Computed values

crystal & space group & case & theory & combined contribution of all hafnium atoms to the net spin magnetisation [electrons] & combined contribution of all lutetium atoms to the net spin magnetisation [electrons] & combined contribution of all oxygen atoms to the net spin magnetisation [electrons] & combined contribution of all zirconium atoms to the net spin magnetisation [electrons] \\
\hline
monoclinic HfO$_2$ & P2$_1$/c, #14 & Lu–Zr defect pair (Lu$_{Hf}$–Zr$_{Hf}$), +1 charge state, S = 1, near-C1 symmetry & r2SCAN on HSE06 geometries & -0.06 & 0.03 & 2.06 & -0.02 \\